First-principles data

Compound; Functional; Remark; Thermochemical threshold at 0 K [eV]
gas-phase dissociative electron attachment e⁻ + Ta(O)H(OiPr)2 → Ta(O)H(OiPr)⁻ + OiPr; PBE0-D3(BJ)//ωB97X-D3(BJ); not checked against measurements; 4.33
formation of the CO⁺/IrCl⁻ ion pair in electron collisions with free IrCl(CO) molecules; PBE0-D3(BJ)//ωB97X-D3(BJ); "not checked against measurements; a ground state's spin is unsure"; 14.97
EI fragmentation pathway GeBr + e⁻ → Ge⁺ + Br + 2e⁻ (gas phase); ωB97M-V//ωB97X-D3(BJ); not checked against measurements; 11.08
gas-phase dissociative ionization e⁻ + SnMe3(NCO) → SnMe2(NCO) + CH3⁺ + 2 e⁻; PBE0-D3(BJ)//ωB97X-D3(BJ); not checked against measurements; 12.85